When NaLiSb2Se4 in Pmm2 (-1% uniaxial deformation along [001]) is calculated with mBJ (remark: doubtful: the result may have an error that comes from the set-up or the analysis), the CBM effective mass is 0.08 m₀.
We ran revPBE on TlBi2 in P6/mmm and found that its electronic density of states near the Fermi level (within about 0.2 eV) is 0.511 states/eV per atom and its avg. Fermi velocity v_F is 9.985 10⁵ m/s.